rVV10 gives triclinic C10H4Cl5NO2S (No. 2) (-2% uniaxial deformation along [001]) (remark: without LO-TO splitting) a top optical phonon of 3125 cm-1.
rev-vdW-DF2 predicts that SnSb4Se7 (P-3m1) (remark: without LO-TO splitting) has a top optical phonon of 197 cm-1.
PBEsol gives rhombohedral ordered Hg0.5Cd0.5Se0.5Te0.5 (No. 160) (constrained to the HgZnSeTe lattice) (remark: without LO-TO splitting) a top optical phonon of 208 cm-1.
HSE06 predicts that AgMnSi (P4/nmm) (remark: doubtful; without LO-TO splitting) has a top optical phonon of 315 cm-1.
MACE-MPA-0 (machine-learned potential) gives hexagonal MgCaPH (No. 186) (remark: without LO-TO splitting) a top optical phonon of 1208 cm-1.
MACE-MPA-0 (machine-learned potential) predicts that trigonal Al3Cu2Ir (No. 164) (remark: without LO-TO splitting) has a top optical phonon of 325 cm-1.
PBEsol gives cubic HgBe3S4 (No. 215) (remark: without LO-TO splitting) a top optical phonon of 555 cm-1.
MACE-MPA-0 (machine-learned potential) predicts that cubic Zn4Pt4RhIr3Zr4 (No. 215) (remark: without LO-TO splitting) has a top optical phonon of 210 cm-1.
PBEsol gives tetragonal Al2GaFe3 (No. 123) (remark: without LO-TO splitting) a top optical phonon of 345 cm-1.
PET-OMAD-S+D3(BJ) (machine-learned potential) predicts that C14H9I (Pnma) (at 1.5 GPa) (remark: without LO-TO splitting) has a top optical phonon of 3101 cm-1.
PBEsol predicts that orthorhombic Ag4Co3Sr2 (No. 69) (remark: not the ground state; without LO-TO splitting) has a top optical phonon of 197 cm-1.
SevenNet-l3i5 (machine-learned potential) predicts that BaLaTi2O6 (P4/mmm) (remark: without LO-TO splitting) has a top optical phonon of 574 cm-1.
SevenNet-l3i5 (machine-learned potential) gives trigonal Cu7Ti5 (No. 164) (remark: without LO-TO splitting) a top optical phonon of 355 cm-1.
rVV10 predicts that monoclinic C2H9N11O8 (No. 15) (under 1 GPa) (remark: without LO-TO splitting) has a top optical phonon of 3491 cm-1.
PET-OMat-S (machine-learned potential) gives Hf2MnIr2NiAl2 (P-4m2) (remark: without LO-TO splitting) a top optical phonon of 310 cm-1.
rVV10 gives monoclinic C2N2O6Se2 (No. 15) (remark: without LO-TO splitting) a top optical phonon of 1525 cm-1.